1. LaAlO3 (I4/mcm): HSE06@PBE calculated band gap 5.27 eV [experiment: LaAlO3 (amorphous): band gap 5.6 eV]